First-principles data

* fluorinated monoclinic HfO2(001), with 7.6 bridging F per nm², surface Hf atom (bonded to 4 O and 2 F, and to N of the adsorbate; 1.1 Å below the adsorbate-free surface's top heavy atom) beside intact adsorbed NF3, coverage 0.95 per nm²: PBEsol ΔSCF on r²SCAN+rVV10 geometries (remark: its lab check passed, but had no case like this; one of several forms of this termination; the surface is metastable, as it has a lower form; its calibration, in a metal, may not carry over; at best metastable, as a reacted form is lower; less sure for a transition metal in a compound) EB(Hf 4f7/2) (adsorbate-free surface E_vac = 0, calibrated to one experimental line) 22.29 eV